When Sr3InRhO6 in R-3c is calculated with r2SCAN, the nearest-neighbour Rh–O distance is 2.06 Å, the nearest-neighbour In–O distance is 2.22 Å and the nearest-neighbour Sr–O distance is 2.51 Å.
We ran r2SCAN+rVV10 on ErSm$_{2}$Rb$_{3}$S$_{6}$ in C2/m, no. 12 and found that its nearest-neighbour Er–S distance is 2.75 Å, its nearest-neighbour Sm–S distance is 2.81 Å and its nearest-neighbour Rb–S distance is 3.29 Å.
When GaNiCoV in I$\bar{4}$m2, no. 119 is calculated with r2SCAN, the nearest-neighbour Co–Ga distance is 2.50 Å, the nearest-neighbour V–Co distance is 2.50 Å and the nearest-neighbour V–Ni distance is 2.50 Å.
When IrNaK$_{2}$Br$_{6}$ in R$\bar{3}$, no. 148 is calculated with r2SCAN+rVV10, the nearest-neighbour Ir–Br distance is 2.50 Å, the nearest-neighbour Na–Br distance is 2.88 Å and the nearest-neighbour K–Br distance is 3.25 Å.
We ran r2SCAN on Sn$_{3}$GaNi$_{4}$Ca$_{2}$ in P$\bar{4}$m2, no. 115 and found that its nearest-neighbour Ni–Ga distance is 2.50 Å, its nearest-neighbour Ni–Sn distance is 2.50 Å and its nearest-neighbour Ca–Sn distance is 3.29 Å.
When RhNi$_{3}$Co in C2/c, no. 15 is calculated with r2SCAN, the nearest-neighbour Co–Ni distance is 2.48 Å, the Ni–Ni nearest-neighbor distance is 2.48 Å and the nearest-neighbour Co–Rh distance is 2.51 Å.
When Mg2InCr3S8 in R-3m is calculated with r2SCAN, the nearest-neighbour Cr–S distance is 2.43 Å, the nearest-neighbour Mg–S distance is 2.43 Å and the nearest-neighbour In–S distance is 2.59 Å.
When BiLaLi in P6$_{3}$/mmc, no. 194 is calculated with r2SCAN+rVV10, the nearest-neighbour Li–Bi distance is 2.78 Å and the nearest-neighbour Li–La distance is 3.43 Å.
When Ba3Sr2Al5Sn in P-6m2 is calculated with r2SCAN, the Al–Al nearest-neighbor distance is 2.70 Å, the nearest-neighbour Ba–Sn distance is 3.45 Å, the nearest-neighbour Sr–Al distance is 3.45 Å and the nearest-neighbour Ba–Al distance is 3.56 Å.
When Ba3BiSn2O9 in P-3m1 is calculated with r2SCAN, the nearest-neighbour Sn–O distance is 2.07 Å, the nearest-neighbour Bi–O distance is 2.18 Å and the nearest-neighbour Ba–O distance is 2.98 Å.
We ran r2SCAN+rVV10 on C$_{6}$H$_{20}$CuN$_{10}$ in P$\bar{1}$, no. 2 and found that its nearest-neighbour N–H distance is 1.02 Å, its nearest-neighbour C–H distance is 1.09 Å, its N–N nearest-neighbor distance is 1.17 Å and its nearest-neighbour Cu–N distance is 2.04 Å.
When Sr2SnS4 in Pnma is calculated with r2SCAN+rVV10, the nearest-neighbour Sn–S distance is 2.37 Å and the nearest-neighbour Sr–S distance is 2.92 Å.